DFT results

Crystal & System & Functional & Remark & Result \\
\hline
metathesis reaction GeH(CH$_{2}$CH$_{3}$)$_{3}$ + Zn(C$_{2}$H$_{5}$)$_{2}$ → Ge(CH$_{2}$CH$_{3}$)$_{4}$ + ZnH(C$_{2}$H$_{5}$) in the gas phase & - & ωB97X-D3(BJ) & - & Ge-C distance (new bond, first product) 1.96 Å; Mayer bond order of the new Ge-C bond in the first product 1.03; Hirshfeld stockholder charge on the first product's germanium atom 0.38 e; length of the newly formed Zn–H bond in the second product 1.54 Å; second-product Mayer bond order for the newly created Zn–H bond 0.94; Hirshfeld atomic charge of Zn in the second reaction product 0.41 e \\
AlGaSe$_{2}$Te monolayer of the α-In$_{2}$Se$_{3}$ structure type, stacked Se-Al-Te-Ga-Se upward from the bottom & the polar form is the one with its fourfold metal below, in a form with one fourfold metal, as in the reversed form, but sheared, on its own relaxed lattice & r2SCAN+rVV10 & not checked against measurements; rough, as the gap is nearly or fully closed; the gap closes away from the polar form, so it's sensitive to the k-mesh; the polar form is unstable & energy measured from that of the polar configuration -236.62 meV per 5-atom cell \\